DFT results

When the (010) surface of BaTiOF4 in Pbcm (ending in 3 F over Ba) is calculated with DFT-r2SCAN, the outer atoms move out from slab middle (F) is -0.02 Å.

We ran DFT-r2SCAN on the (100) facet of fcc Pt (terminated by Pt over Pt) and found that its outer atoms move out from slab middle (Pt) is -0.06 Å.

When the (001) surface of Ga2SiSe in I-42d (ending in half a plane of Ga over SiSe) is calculated with DFT-r2SCAN, the outer atoms move out from slab middle (Ga) is -1.19 Å.

We ran DFT-r2SCAN on the (111̄) facet of YTaO₄ in P2₁/c (terminated by O over O and O) and found that its outer atoms move out from slab middle (O) is 0.00 Å.

When the (110) facet of antiperovskite Sr₃SnO (terminated by half a layer of Sr over SrSnO) is calculated with r2SCAN+rVV10, the outer atoms move out from slab middle (Sr) is -0.40 Å.

We ran DFT-r2SCAN on the (101̄) facet of NiPt₃Si₄ in P2₁/m (terminated by PtSi over Pt) and found that its outer atoms move out from slab middle (Si) is 0.00 Å and its outer atoms move out from slab middle (Pt) is -0.19 Å.

When the (101̄0) facet of Cr₃N₂ in R3̄c (terminated by Cr₃N₂ over Cr₃N₂) is calculated with DFT-r2SCAN, the outer atoms move out from slab middle (N) is -0.03 Å.

When the (101) facet of SrAg₂ in Imma (terminated by Sr over 2 Ag) is calculated with DFT-r2SCAN, the outer atoms move out from slab middle (Sr) is -0.30 Å.

When the (112̄6) facet of BiGeTe₃ in P3̄1m (terminated by Te (out of BiGeTe₃) over Ge₀.₅Te₁.₅ (out of BiGeTe₃), BiGe₀.₅Te₁.₅ (out of BiGeTe₃), BiGeTe₂ (out of BiGeTe₃) and BiGeTe₃) is calculated with r2SCAN+rVV10, the outer atoms move out from slab middle (Te) is -0.06 Å.

When the (001) facet of LaAuAl in Pnma (terminated by La over AuAl) is calculated with DFT-r2SCAN, the outer atoms move out from slab middle (La) is -0.34 Å.

When the (101) facet of HfCoSi in Pnma (terminated by Hf₂Si over Co) is calculated with DFT-r2SCAN, the outer atoms move out from slab middle (Hf) is -0.12 Å and the outer atoms move out from slab middle (Si) is -0.07 Å.

We ran DFT-r2SCAN on the (010) facet of K₂PbO₂ in P1̄ (terminated by Pb over K) and found that its outer atoms move out from slab middle (Pb) is -0.30 Å.